Calculated properties

* Ni20B6Sn3 (Fm-3m), neutral Ni vacancy (14-fold site), 29-atom supercell: DFT-LDA (remark: doubtful) net spin moment of the cell 0.000 μB
* beta-SrSi2 (110) surface (I4_1/amd), 6.2 Å thick film: PBE+D3 (remark: doubtful: it includes the strain energy of another functional's geometry) surface energy 0.8 J/m²
* L10 FeNi (P4/mmm): EAM (force field) (remark: doubtful: the cell and its end members may not have kept one structure) energy of mixing from Fe and Ni in the Fm-3m structure -132.6 meV/atom
* bismuth iridium niobium sulfide BiIr2NbS8, sheet: DFT-LDA (remark: doubtful) ionization potential 6.0 eV
* TaC, (110) film, about 8 Å thick, with Zr for the outermost Ta: GGA-PBEsol work function 3.2 eV
* scandium aluminum nitride Sc2AlN3 (C2/m), (100)-oriented surface, 13.8 Å thick film: DFT-LDA ionization potential 4.3 eV
* AlIn3SbAs3 (R3m): GGA-PBEsol lattice constant a 8.610 Å, lattice constant c 10.58 Å
* PdNb2Se5S, sheet: GGA-PBEsol density of states within about 0.4 eV of the Fermi level 0.207 states/eV per atom, energy of mixing from PdNb2S6 and PdNb2Se6 as such sheets -1.431 meV/atom
* indium aluminum selenide InAlSe3 (R3c), neutral Al vacancy, 30-atom supercell, referenced to the pure elements: GGA-PBE (remark: doubtful) defect formation energy 3.9 eV
* Zn2Cd3S4Te (I-4m2), neutral Te-on-Zn antisite defect, 30-atom supercell, referenced to the pure elements: GGA-PBEsol defect formation energy 2.9 eV
* Mg2HgZnTe4 (R3m), (11-20) surface, 4.6 Å film: GGA-PBE mean distance to the nearest neighbour 2.701 Å, distance between the film's outermost nuclei 2.993 Å, shortest distance between two atoms 2.600 Å
* Ge (P-3m1), P at a substitutional site, 1/36 substitution: GGA-PBE (remark: doubtful: it includes the strain energy of another functional's geometry) substitution energy 0.4 eV
* Hf-Sn compound HfSn (R-3m), (11-20)-oriented surface, 9.6 Å thick film: GGA-PBE density of states within about 0.2 eV of the Fermi level 0.761 states/eV per atom
* scandium indium gallium nitride Sc6InGa2N9 (P-31m): GGA-PBE energy of mixing from Sc2GaN3 and Sc2InN3 in the P-3m1 structure 10.96 meV/atom
* α-Bi2O3 (010) surface, 8.1 Å thick film: PBE+D4 electron affinity 2.6 eV
* rock-salt ScAs, neutral Sc vacancy, 32-atom supercell: GGA-PBEsol density of states within about 0.4 eV of the Fermi level 0.252 states/eV per atom